With TASK, we obtain for interstitial H near Si3N4 on polar GaN faces (inside the a-Si3N4 film, 2.5 Å from its boundary with nitrogen-face GaN(000-1) (interface no. 2), bonding partners 1 N at net charge +1, 1 Si at net charge -1) (remark: one site in one model; a metastable level in HSE06; the H stays a proton, with its electrons on the stack's own atoms; its depth differs with its charge; the same calculation in HSE06 missed its lab check) an Et − Ev (0/-1), GaN of 2.11 eV. With HSE06, we obtain for an N dangling bond bonded to three Ga, close to the interface of SiO2 on polar GaN faces (SiO2/GaN interface 2, nitrogen-polar (000-1) orientation of the GaN, 1.0 Å into the GaN) (remark: one site in one model; this method failed its lab check on Si and SiC) an Et − Ev (0/-1), GaN of 1.68 eV, an Ec − E(0/-1), GaN of 1.53 eV, a (0/-1) charge transition level above the VBM of amorphous SiO2 of 2.74 eV and a separation between the amorphous SiO2 conduction-band edge and the 0/-1 trap level, EC − Et of 4.73 eV. Calculations on an O vacancy near the interface of Al2O3 on GaN(0001) (3.6 Å into the amorphous Al2O3 from interface 1, the Ga face, (0001), of GaN against Al2O3, at a site bonded to 3 Al) with HISS (remark: one site in one model; a metastable level in HSE06; a lower structure may be missing; the same calculation in HSE06 missed its lab check) yield an Et − Ev (+2/+1), GaN of 3.25 eV. Calculations on interstitial H near the interface of pseudomorphic Al0.25Ga0.75N on GaN(0001) (5.3 Å into the GaN from interface 1, the Ga face, (0001), of GaN against Al0.25Ga0.75N, bonded to 1 N at charge +1, bonded to 3 Ga at charge -1) with HISS (remark: one site in one model; a metastable level in HSE06; the same calculation in HSE06 missed its lab check) yield an Et − Ev (0/-1), GaN of 2.42 eV. Calculations on interstitial H near the interface of pseudomorphic Al0.5Ga0.5N on GaN(0001) (2.4 Å into the Al0.5Ga0.5N from interface 1, the Ga face, (0001), of GaN against Al0.5Ga0.5N, bonded to 1 N at charge +1, bonded to 2 Al + 1 Ga at charge -1) with HSE06 (remark: one site in one model; its depth differs with its charge; this method missed its lab check) yield an Et − Ev (+1/-1), GaN of 2.78 eV, an Ec − E(+1/-1), GaN of 0.43 eV, an Et − Ev (+1/-1), Al0.5Ga0.5N of 3.09 eV and an Ec − E(+1/-1), Al0.5Ga0.5N of 1.06 eV.